crystal & space group & functional & remark & electronic density of states near the Fermi level (within about 0.2 eV) [states/eV per atom] \\
\hline
CaAsF & Cmcm & PBEsol+D3(BJ) & doubtful: the k-mesh, or the interpolation on it, may be too coarse & 0.116 \\